{"compound": "Si at the bcc W Σ11 (332)[1-10] symmetric tilt boundary", "system": "ground-state solute position, one solute per 0.94 nm² of boundary", "method": "r2SCAN", "shortest Si-W distance from the solute [angstrom]": 2.52, "Bader partial charge of the Si impurity atom [e]": -0.54, "Si solute Voronoi volume [Å3]": 15.2}